Task: estimate the r²SCAN+rVV10 result for initially bare α-MoO3(010), after adsorbing 5.4 HBr per nm² (1.29 nm² cell) (remark: a rebuilt layer, which a real surface needn't reach; from a provisional projection; the slab may be too thin).
Answer: ICOHP_avg,before of retained O–Mo back bonds for surface O that ends up bonded to 1 added H -5.21 eV and mean ICOHP per intact O–Mo back bond in the modified surface, surface O carrying 1 added H -5.00 eV